r2SCAN ΔSCF on r2SCAN+rVV10 geometries gives a surface Zr atom (bonded to 6 O, and to N of the adsorbate; 1.5 Å below the adsorbate-free surface's top heavy atom; one of 2 alike) beside the adsorbed product of the step O-Zr(C5H5)(NMe2)2* + O3 → O-Zr(NMe2)2(C5H5O3)* (earlier: ZrCp(NMe2)3 binds at O-H and loses NMe2 as HNMe2) on ZrO$_{2}$($\bar{1}$11) (monoclinic, hydroxylated, bridging OH at 4.5 nm⁻²) (surface coverage 0.75 nm⁻²) (remark: its lab check passed, but had no case like this; its calibration, in a metal, may not carry over; the product may have lower forms; less sure for a transition metal in a compound) a core-level Zr 3d5/2 binding energy (from the vacuum level of the adsorbate-free surface, calibrated to one measured line) of 186.01 eV.